Simulation summary

AgGaTeSe [I212121] / DFT (r2SCAN) / energy of formation -0.43 eV/atom
Zn₄Zr₃Mg [Im-3m] / DFT (r2SCAN) / energy of formation -0.24 eV/atom
CaSnF6 [Fm-3m] / r2SCAN+rVV10 / energy of formation -3.34 eV/atom
HfCdRbF₇ [Cmcm] / DFT (r2SCAN) / energy of formation -3.45 eV/atom
Hf15CuGe16 [Cm] / DFT (PBEsol) / energy of formation -0.64 eV/atom
Mg₅Sc₇ [Cm] / DFT (r2SCAN) / energy of formation 0.00 eV/atom
Rh₄GeSb₃ [Pm] / DFT (r2SCAN) / energy of formation -0.54 eV/atom
Cu2BeSnTe4 [I-42m] / DFT (r2SCAN) / energy of formation -0.24 eV/atom
Cd₂CaP₂ [P-3m1] / r2SCAN+rVV10 / energy of formation -0.72 eV/atom
NbBS [R-3m] / r2SCAN+rVV10 / energy of formation -1.06 eV/atom
In₂Ag₂Sr [Pnma] / DFT (r2SCAN) / energy of formation -0.35 eV/atom
Zr₃Sb [I-4], non-spin-polarized / DFT (r2SCAN) / energy of formation -0.58 eV/atom
Ga₁₆Bi₈SeS₃₁ [P1] / r2SCANh / energy of formation -0.73 eV/atom
NbAg₂KSe₄ [Ama2] / r2SCAN+rVV10 / energy of formation -0.74 eV/atom
Al₁₁Mg₁₇Si [Cm] / DFT (r2SCAN) / energy of formation -0.01 eV/atom
Sc₃BC₃ [C2/m] / DFT (r2SCAN) / energy of formation -0.68 eV/atom
Al₂ZnTe₄ [I-4] / r2SCAN+rVV10 / energy of formation -0.55 eV/atom
Ta₄HfBa₃O₁₅ [P4/mbm] / r2SCAN+rVV10 / energy of formation -3.40 eV/atom
orthorhombic antiperovskite Ca₃GeO [Pnma] / r2SCAN+rVV10 / energy of formation -1.78 eV/atom
NaCuTe [P63/mmc] / DFT (r2SCAN) / energy of formation -0.60 eV/atom
Bi₈Se₃ [R-3m] / rev-vdW-DF2 / energy of formation -0.17 eV/atom
Al₆Ga₁₆In₈PbSiO₄₈ [C2], non-spin-polarized / r2SCANh / energy of formation -2.21 eV/atom
La2Y2O [P4/mmm] / DFT (r2SCAN) / energy of formation -1.23 eV/atom
Ta₃CoLu₁₂O₂₈ [P1] / DFT (r2SCAN) / energy of formation -3.47 eV/atom